Q: What does PET-OMat-S (machine-learned potential) give for Sr2SnSbP (space group Cm)?
A: The Hill shear modulus is 14.99 GPa, the polycrystalline Young's modulus (Hill) is 39.07 GPa, the highest zone-center phonon frequency of the computed cell is 282.7 cm^-1, the mixing energy relative to Sr2SnSb2 and Sr2SnP2 in the Cmc21 structure is 24.50 meV per atom, the polycrystalline Poisson's ratio ν (Hill average) is 0.303 and the polycrystalline P-wave velocity is 3.374 km s⁻¹.

Task: estimate the MACE-MPA-0 (machine-learned potential) result for CuAg5ZnO8 (space group Immm).
Answer: Hill shear modulus 17.09 GPa, polycrystalline Young's modulus (Hill) 48.38 GPa, highest zone-center phonon frequency of the computed cell 544.6 cm^-1, mixing energy relative to Cu6ZnO8 and Ag6ZnO8 in the Fm-3m structure -6.268 meV per atom, polycrystalline Poisson's ratio ν (Hill average) 0.415 and polycrystalline P-wave velocity 4.548 km s⁻¹

Task: estimate the SevenNet-l3i5+D3(BJ) (machine-learned potential) result for InGa3Te2Se2 (space group Cm).
Answer: Hill shear modulus 9.80 GPa, polycrystalline Young's modulus (Hill) 26.13 GPa and polycrystalline Poisson's ratio ν (Hill average) 0.334

Q: What does PET-OMat-S+D3(BJ) (machine-learned potential) give for AlSe (space group R-3m)?
A: The Hill shear modulus is 17.85 GPa, the polycrystalline Young's modulus (Hill) is 44.39 GPa and the polycrystalline Poisson's ratio ν (Hill average) is 0.243.

Task: estimate the GGA-PBEsol result for CuHg2AlS4 (space group I-4).
Answer: Hill shear modulus 23.73 GPa, polycrystalline Young's modulus (Hill) 64.24 GPa, C11 93.85 GPa, C12 64.70 GPa, C13 63.29 GPa and C33 88.28 GPa

Task: estimate the PET-OMat-S (machine-learned potential) result for Cr3WMo2C6 (space group P3m1).
Answer: Hill shear modulus 248.7 GPa, polycrystalline Young's modulus (Hill) 602.8 GPa, C11 624.1 GPa, C12 164.2 GPa, C13 193.0 GPa and C33 818.0 GPa

Task: estimate the r2SCAN+D3(BJ) result for Sc2BiSbSe6 (space group Cm).
Answer: Hill shear modulus 22.55 GPa, polycrystalline Young's modulus (Hill) 56.20 GPa, mixing energy relative to ScBiSe3 and ScSbSe3 in the R3m structure -1.532 meV per atom and polycrystalline Poisson's ratio ν (Hill average) 0.246

Task: estimate the GGA-PBEsol result for FrYS2 (space group R-3m).
Answer: Hill shear modulus 27.28 GPa, polycrystalline Young's modulus (Hill) 68.25 GPa, C11 82.78 GPa, C12 23.40 GPa, C13 26.30 GPa and C33 94.07 GPa